Within r²SCAN+rVV10, a neutral Nb antisite on the Si site in Fe₄Nb₅Si₄ (I4/m) (26-site supercell, all Δμ = 0 relative to the elemental phases) (remark: doubtful: it includes the strain energy of another functional's geometry) is found to have a formation energy E_f of 4.4 eV.

Within DFT (r2SCAN), a neutral Ga vacancy in GaZn₃Sr (I4mm) (25-site supercell, all Δμ = 0 relative to the elemental phases) is found to have a formation energy E_f of 1.4 eV.